Calculated properties

Within DFT-r2SCAN, an O atom (bonded to 1 In and 3 Zn; 3.39 Å from the defect) at an O vacancy holding one H (charge -1; as H on metal; the missing O was bonded to 1 Ga and 3 Zn; nearest metals Zn at 1.5 Å, Ga at 1.7 Å, Zn at 2.0 Å, Zn at 2.3 Å and Ga at 3.4 Å) in amorphous In-Ga-Zn oxide (In:Ga:Zn = 1:3:6) (remark: not checked against measurements; a learned potential made the glass; metals trap two of the electrons, and in HSE06 such forms are almost never as stable as charge +1; without the cell's charged background, about 0.2 eV higher per unit of positive charge; with the core hole its sign may differ) is found to have an initial-state O 1s binding-energy shift (relative to its element's mean in the defect-free film) of -0.15 eV and an initial-state O 1s binding-energy shift (relative to the same atom without the defect) of -0.13 eV. Within r²SCAN on HSE06 geometries, a complex of zinc substituting for tin and tantalum substituting for tin in rutile tin dioxide (charge +1, spin 1, about C1 symmetry, nucleus: Ta with 6 O at 1.86 to 2.09 Å, part of the defect, 4.9 Å from the atom with the most spin) is found to have a net spin on the atom (in its Voronoi cell) of -0.002 electrons. Within LAK with a full core hole on r²SCAN geometries, an O atom (neighbours Ga at 1.86 Å (which has 3 O), In at 2.12 Å (5 O), In at 2.19 Å (5 O); 3.13 Å from the defect) at an O vacancy (charge 0; the missing O was bonded to 1 In, 1 Ga and 2 Zn; nearest metals Ga at 1.5 Å, In at 1.9 Å, Zn at 2.4 Å, Zn at 2.5 Å and Zn at 3.6 Å) in low-density a-InGaZnO4 model with ρ = 5.24 g·cm⁻³ (remark: such values missed their lab check; a learned potential made the glass) is found to have a shift of the onset of the O K-edge absorption (relative to the same atom without the defect) of -0.58 eV and a shift of the centroid of the O K-edge absorption (relative to the same atom without the defect) of -0.08 eV. The etch step (*NH)(*O)SiF2 + HF(g) + H2O(g) → (*O)SiF3···*NH2 + H2O(g) (HF adding across the Si-N back bond, with H2O as the proton's relay; once the site has reacted with 1 HF) on amorphous Si2N2O terminated with 1.7 NH2, 3.4 OH and 3.4 NH groups per nm² (reactant geometry at the Si center: r(Si-F) = 1.58, 1.60 Å, r(Si-O) = 1.62 Å, r(Si-N) = 1.68 Å, in-plane cell area 1.18 nm²) was studied in RPBE//r²SCAN+rVV10 (remark: not checked against measurements; one patch of a glass that a learned potential made; one site of one small amorphous model; the surface is metastable, as it has a lower form), where its co-adsorption energy of both molecules before reaction (negative if bound) equals -0.92 eV. Within transition-state theory on PBEsol with r²SCAN+rVV10's prefactor, a single platinum adatom at the B-type step edge, with its triangular microfacet, on silver (111) (remark: the same calculation in r2SCAN+rVV10 missed its lab check on barriers; the adatom is metastable, as it's lower once it enters or rearranges the surface) is found to have a rate per path of hopping along the step's foot (25 °C) of 430 s⁻¹, a rate per path of hopping along the step's foot (100 °C) of 36000 s⁻¹, a rate per path of hopping along the step's foot (250 °C) of 5.7e+06 s⁻¹ and a rate per path of hopping along the step's foot (400 °C) of 9.5e+07 s⁻¹. the tetragonal (P42/nmc) phase of ZrO2 doped with Eu on 12.5% of cation sites, with 3.12% of the O sites vacant for charge compensation (fully relaxed Zr28Eu4O62 supercell, one special quasi-random structure) was studied in DFT-r2SCAN (remark: not checked against measurements), where its shortest edge of the pseudocubic cell equals 5.157 Å, its middle edge of the pseudocubic cell equals 5.158 Å and its longest edge of the pseudocubic cell equals 5.190 Å. An O atom (bonded to 2 Ga and 1 Zn at 1.83 to 1.95 Å) (the higher in coupling of 2 such) in amorphous Ga-Zn-O with Ga:Zn = 2:1 (pristine, quenched model 5) was studied in LAK on r²SCAN geometries (remark: such values missed their lab check; a learned potential made the glass), where its quadrupole coupling C_Q of ¹⁷O equals 5.07 MHz. Within ωB97M-V/SMD//B3LYP-D4, the reaction of HF with Y(OH)2(H2O)–OY(OH)2(H2O) (model compound for Y2O3) that cleaves the Y–O linkage in aqueous solution (3 additional explicit waters, etchant concentration 1 mol/L, via initial coordination of the entering group to the metal) (remark: this method missed its lab check; the change with temperature is unreliable; the metal has fewer neighbors than in many solids, so may react far more easily than its film; the metal may hold too few waters; ωB97M-V's barriers on metals are below measured ones; forms with a further bridge, which can be much lower, were left out) is found to have a Gibbs energy barrier at 80 °C (largest rise from the reactants or any minimum reached first) of 46.4 kJ/mol and a log10 of the Eyring rate per bond in s⁻¹ (80 °C, 1 mol/L of etchant) of 6.0. Diffusion of interstitial zinc in zinc-blende aluminum arsenide (space group F-43m) (path: the lowest for long-range travel, charge 0) was studied in DFT-r2SCAN (remark: not checked against measurements), where its migration barrier equals 1.03 eV. Within HSE06-D3//r²SCAN+rVV10, OH/β-Si3N4(10-10) (clean surface) (adsorbed without dissociation, 0.76/nm²) (remark: not checked against measurements) is found to have an adsorption energy (negative if bound) of -5.17 eV. Within DFT-r2SCAN, cadmium substituting for zirconium in baddeleyite (zirconia) (spin magnetic moments of 0 and 1 μB in charge states 0 and -1, respectively) (remark: one charge is never the lowest (negative U); this method missed its lab check) is found to have a transition level above valence band (0/-1) of 0.66 eV and a transition level below conduction band (0/-1) of 3.49 eV. Within DFT-HSE06, La on Al's site next to Y on Al's site in alpha-Al2O3 (space group R-3c) (in its lowest form at each charge) (remark: the supercell may bias an open shell's anisotropy; not checked against measurements) is found to have a lowest principal value of the elastic dipole (positive if it expands the crystal) (charge +2, Fermi level at the valence band top) of 46.1 eV, a middle principal value of the elastic dipole (positive if it expands the crystal) (charge +2, Fermi level at the valence band top) of 48.6 eV and a highest principal value of the elastic dipole (positive if it expands the crystal) (charge +2, Fermi level at the valence band top) of 55.8 eV. Within r²SCAN+rVV10, a surface O atom (bonded to Hf, and to Al of the adsorbate; 0.7 Å above the adsorbate-free surface's top heavy atom) beside reacted AlCl3 (split into AlCl2 (on Hf and O) and Cl (on Hf)) on bare monoclinic HfO2(001) (coverage 0.95 per nm²) (remark: the surface is metastable, as it has a lower form; other products may be lower) is found to have a bond length O-Hf of 1.89 Å and a bond length O-Al (to the adsorbate) of 1.71 Å. Within r²SCAN on HSE06 geometries, Co on Mg's site in MgO (space group Fm-3m) (charge 0, spin 3/2, about D2h symmetry, nucleus: O with 5 Mg at 2.09 to 2.10 Å and 1 Co at 2.12 Å, 2.12 Å from the atom with the most spin, mean of 2 alike) is found to have a quadrupole coupling eQVzz/h of ¹⁷O of -1.21 MHz and a net spin on the atom (in its Voronoi cell) of 0.058 electrons. Within r²SCAN+rVV10//rev-vdW-DF2, the elementary step CHCCHCHCHCC* + O* → CCCHCHCHCC* + OH* on Rh(100) (remark: the same calculation in rev-vdW-DF2 missed its lab check) is found to have an activation barrier from the separately adsorbed reactants of 1.43 eV. The band of the O-H stretch of hydrogen-bonded OH bonded to Si (the 3rd highest in wavenumber of 3 such; one mode per cell) at the reacting site after the step O-H* + SiMe3(OMe) → O-SiMe2(OMe)* + CH4 on a-SiO2 terminated by OH at an areal density of 4.1 nm⁻² (A_cell = 1.5 nm²) was studied in DFT-PBEsol (remark: not checked against measurements; one small patch, and a learned potential made the glass; the product may have lower forms; rough, from few k-points), where its infrared intensity (per cell, summed over both in-plane directions) equals 2700 km/mol. Within r²SCAN+rVV10, one N2 molecule in glassy HfAl2O5 (most favorable site in one cell, center to nearest glass atom 0.98 Å before insertion, shortest contact after insertion 2.36 Å for N–Hf) (remark: not checked against measurements; a learned potential made the glass; bonds of the glass change; for the intact gas, which may also react with the glass) is found to have a solution energy (from the free gas, negative if bound) of 0.81 eV and a zero-point correction to the solution energy of 0.08 eV. Within r²SCAN molecular dynamics, the recoil ejection of Mo from the surface of clean Mo(100) + 7.6 N/nm² (kick along the outward normal to Mo, 9 Mo-Mo and 4 Mo-N bonds to the surface, 0.35 Å below the highest atom, 0.79 nm² cell at 0 K, one trajectory at 7.991 eV recoil) is found to have a force pulling the Mo back (at 14.45 fs) of 2.59 eV/Å, a force pulling the Mo back (at 26.89 fs) of 2.81 eV/Å, a force pulling the Mo back (at 43.38 fs) of 3.76 eV/Å, a force pulling the Mo back (at 63.03 fs) of 2.53 eV/Å, a force pulling the Mo back (at 88.29 fs) of 1.13 eV/Å and a force pulling the Mo back (at 119.17 fs) of 0.89 eV/Å. The reaction Si-C + CH3OH → Si-OCH3 + H-C of one molecule with one Si-C bond in bridged organosilica glass (SiCOH) with 25% CH2 and 75% O bridges (simulated as Si32C16O48H32) (at one 1.84 Å bond picked for a low product, with the attacked Si bonded to 3 O and 1 C, and the leaving C to 2 H and 2 Si at angles of 106°, 111° and 117° to the bond, with the molecule beside it, before it reacts) was studied in r²SCAN+rVV10 (remark: the glass is a bond-switching model), where its distance from the attacked Si to the leaving C equals 1.84 Å, its distance from the attacked Si to the molecule's O equals 3.68 Å, its distance from the molecule's O to the transferred H equals 0.97 Å and its distance from the leaving C to the transferred H equals 3.70 Å. Within rev-vdW-DF2, an ordered monolayer of the amine C10H6F17N (R-NH2 → RNH2*, R = 1H,1H,2H,2H-perfluorodecyl) on clean TiN(100) surface (grafting density 2.8 molecules/nm², 1 per simulation cell) (remark: this kind of calculation missed its lab check) is found to have a monolayer thickness (from the uncoated surface's top atom to the molecules', not counting H) of 12.4 Å. An O atom (bonded to 1 In and 3 Zn; 3.29 Å from the defect) at interstitial H (charge +1; as a hydroxyl; nearest metals Zn at 2.4 Å, Ga at 2.4 Å, In at 2.6 Å, In at 2.6 Å and In at 2.7 Å) in amorphous In-Ga-Zn oxide (In:Ga:Zn = 1:2:1) was studied in DFT-r2SCAN (remark: such values missed their lab check; a learned potential made the glass), where its quadrupole coupling C_Q of ¹⁷O equals -2.13 MHz and its field-gradient asymmetry η equals 0.65. Within LAK on r²SCAN geometries, an O atom (bonded to 3 In and 1 Zn at 2.04 to 2.50 Å) in a-InGaZnO (In:Ga:Zn = 5:1:3) (pristine, quenched model 5) (remark: such values missed their lab check; a learned potential made the glass) is found to have a quadrupole coupling C_Q of ¹⁷O of 3.34 MHz. A freestanding 1.99-nm-thick (001)-oriented thin film of tetragonal Al3Hf (space group I4/mmm) (D022-ordered, 9-monolayer slab, Al termination at both surfaces, T = 300 K, current parallel to [010]) was studied in PBEsol on rescaled r²SCAN geometries (remark: not checked against measurements), where its ballistic conductance per width equals 10.8 G₀/nm, its ballistic conductance per cross-sectional area equals 0.422 ×10¹⁵ S/m², its ratio to the bulk's ballistic conductance per area equals 0.810 and its ratio to the bulk's conductivity (at the same constant relaxation time) equals 0.617. the reaction SiH2CH3* → CH3* + SiH2* on Si/Ti-terminated Ti5Si3(0001) was studied in harmonic transition-state theory on rev-vdW-DF2 (remark: this method missed its lab check on barriers; the program warned about an electronic state), where its log10 of the forward rate constant in s⁻¹ (200 °C) equals -1.3, its log10 of the forward rate constant in s⁻¹ (300 °C) equals 1.4, its log10 of the forward rate constant in s⁻¹ (400 °C) equals 3.3 and its log10 of the backward rate constant in s⁻¹ (300 °C, per site at unit coverages) equals -0.2.